Calculated properties

r²SCAN+rVV10 gives Ti3Te2 [I4/mmm] a calculated Eg (with SOC) of 0.00 eV.

r²SCAN gives FrPbSn [P4/nmm] a calculated Eg (with SOC) of 0.00 eV.

r²SCAN gives MgAg2Au2Ga [Pmc2_1] a calculated Eg (with SOC) of 0.00 eV.

HSE gives Mg2SnN [P63/mmc] a calculated Eg (with SOC) of 0.00 eV.

r²SCAN+rVV10 predicts that AgSb4Se7 [P-3m1] has a calculated Eg (with SOC) of 0.00 eV.

HSE predicts that HgAsP [P-1] has a calculated Eg (with SOC) of 0.00 eV.

r²SCAN+rVV10 gives IrIn3F [Cmmm] a calculated Eg (with SOC) of 0.00 eV.

r²SCAN gives Hf2TaAg [P4/mmm] a calculated Eg (with SOC) of 0.00 eV.

r²SCAN gives Hf5NiRu4 [P4/mmm] a calculated Eg (with SOC) of 0.00 eV.

HSE predicts that ThPo2Cl2 [C2/m] has a calculated Eg (with SOC) of 0.00 eV.

r²SCAN+rVV10 predicts that U3HfSb5 [P6_3/mcm] has a calculated Eg (with SOC) of 0.00 eV.

r²SCAN gives ScCm(BO3)2 [R-3] a calculated Eg (with SOC) of 3.57 eV.

HSE gives Sr2PtGeN [P2_1/m] a calculated Eg (with SOC) of 0.00 eV.

r²SCAN gives VFe2Pt [P4/mmm] a calculated Eg (with SOC) of 0.00 eV.

HSE gives Ga9As8N [P31m] a calculated Eg (with SOC) of 0.24 eV.

HSE predicts that Ca3Sb2F [Pnma] has a calculated Eg (with SOC) of 0.00 eV.